Simulation summary

Q: What does rev-vdW-DF2 give for the decomposition of CH3OH* to CH3O* + H* on the (0001) surface of ruthenium precovered with ethylbenzene at 1.3 molecules per square nanometer (1.59 nm² cell, PhEt: ethylbenzene) (remark: this method missed its lab check on clean surfaces' barriers; any barrier to entering the layer is left out)?
A: The apparent activation barrier, referenced to the gas-phase reactant is -0.08 eV.

Task: estimate the RPBE//rev-vdW-DF2 result for MoOCl4(a) → MoCl4(a) + O(a) on the Mo(110) surface with a preadsorbed chlorine density of 8.0 atoms/nm² (1.12 nm² of surface per periodic cell) (remark: the layer rearranges into a higher form than its reference, and a lower one may exist; any barrier to entering the layer is left out).
Answer: apparent activation barrier, referenced to the gas-phase reactant 0.88 eV